Simulation summary

At the r²SCAN+D4 level, Sb2Te2S (space group R-3m) shows an average volume per atom of 30 Å^3/atom.